Formula; Symmetry; Case; Theory; Remark; E_surf [J m⁻²]
Sr₅N₂S₂; No. 12; (1 0 0) face, 11.3 Å film; optB88-vdW; doubtful: it includes the strain energy of another functional's geometry; 0.55